Computed values

At the DFT-HSE06 level, neutral O$_\text{i}$ in strontium gallate (SrGa$_{2}$O$_{4}$) in Ama2 (42-atom cell, from the pure elements) shows a formation energy E$_{f}$ of 2.30 eV.
According to DFT-HSE06, neutral Ti$_\text{Ta}$ (next to 5 Si, 6 Ta and 4 Ti) in Si$_{6}$Ta$_{5}$Ti$_{5}$ in Amm2 (32-atom cell, from the pure elements) (remark: doubtful: it includes the strain energy of another functional's geometry) has a formation energy E$_{f}$ of -0.18 eV.